compound; space group; functional; result
InAl₅PAs₅; Cm; GFN1-xTB (tight binding); "shear modulus (Hill average) 24.50 GPa; Young's modulus (Hill average) 65.36 GPa; Poisson's ratio (Hill average) 0.334; Vickers hardness (empirical estimate) 3.699 GPa; longitudinal speed of sound in a polycrystal 4.911 km/s; transverse speed of sound in a polycrystal 2.452 km/s"
Fe₂PdNi₂; P4/mbm; EAM (force field); "shear modulus (Hill average) 59.65 GPa; Young's modulus (Hill average) 158.7 GPa; elastic constant C11 222.1 GPa; elastic constant C12 118.5 GPa; elastic constant C13 125.8 GPa; elastic constant C33 221.2 GPa"
Co₂Pt₂Ni₃; I4/mmm; PET-OMat-S (machine-learned potential); "shear modulus (Hill average) 83.03 GPa; Young's modulus (Hill average) 220.1 GPa; elastic constant C11 368.6 GPa; elastic constant C12 114.4 GPa; elastic constant C13 173.2 GPa; elastic constant C33 246.0 GPa"
Zr₃VNi₈Ga₄; Pm3̄m; PET-OMat-S (machine-learned potential); "shear modulus (Hill average) 44.04 GPa; Young's modulus (Hill average) 120.9 GPa; highest zone-centre vibration of the computed cell 254.3 cm⁻¹; energy of mixing from VNi2Ga and ZrNi2Ga in the Fm-3m structure -14.62 meV/atom; Poisson's ratio (Hill average) 0.373; longitudinal speed of sound in a polycrystal 5.171 km/s"
Ga₃Al₅Sb₈; R3m; PBEsol; "shear modulus (Hill average) 29.85 GPa; Young's modulus (Hill average) 75.39 GPa; elastic constant C11 97.94 GPa; elastic constant C12 33.22 GPa"
NaLi₅Te₂F₂; I4/mmm; WC; "shear modulus (Hill average) 30.94 GPa; Young's modulus (Hill average) 74.47 GPa; highest zone-centre vibration of the computed cell 453.3 cm⁻¹; energy of mixing from Na3TeF and Li3TeF in the Pm-3m structure 23.97 meV/atom; Poisson's ratio (Hill average) 0.203; longitudinal speed of sound in a polycrystal 4.742 km/s"
Ta₂Pd; P4/nmm; EAM (force field); "shear modulus (Hill average) 54.24 GPa; Young's modulus (Hill average) 147.5 GPa; elastic constant C11 217.2 GPa; elastic constant C12 157.7 GPa; elastic constant C13 156.2 GPa; elastic constant C33 207.6 GPa"
RuRhFe2P4; Pm; MACE-MPA-0 (machine-learned potential); "shear modulus (Hill average) 96.09 GPa; Young's modulus (Hill average) 246.5 GPa; Poisson's ratio (Hill average) 0.283; longitudinal speed of sound in a polycrystal 6.597 km/s; transverse speed of sound in a polycrystal 3.631 km/s; elastic Debye temperature 518.9 K"
InPd2SnBi; C2/m; PET-OMat-S (machine-learned potential); "shear modulus (Hill average) 20.88 GPa; Young's modulus (Hill average) 57.47 GPa; Poisson's ratio (Hill average) 0.376; longitudinal speed of sound in a polycrystal 3.347 km/s; transverse speed of sound in a polycrystal 1.492 km/s; elastic Debye temperature 175.7 K"
Nb5Mo; Cmmm; PET-OMAD-S (machine-learned potential); "shear modulus (Hill average) 32.25 GPa; Young's modulus (Hill average) 90.73 GPa; Poisson's ratio (Hill average) 0.407; longitudinal speed of sound in a polycrystal 4.757 km/s; transverse speed of sound in a polycrystal 1.887 km/s; elastic Debye temperature 246.9 K"
RbLi₂YCl₆; R3̄; MACE-MPA-0 (machine-learned potential); "shear modulus (Hill average) 6.74 GPa; Young's modulus (Hill average) 17.33 GPa; elastic constant C11 28.58 GPa; elastic constant C12 8.69 GPa; elastic constant C13 6.53 GPa; elastic constant C33 21.45 GPa"
BaLuAuTe₃; Cmcm; SevenNet-l3i5 (machine-learned potential); "shear modulus (Hill average) 10.73 GPa; Young's modulus (Hill average) 29.03 GPa; highest zone-centre vibration of the computed cell 130.7 cm⁻¹; Poisson's ratio (Hill average) 0.352; longitudinal speed of sound in a polycrystal 2.490 km/s; transverse speed of sound in a polycrystal 1.189 km/s"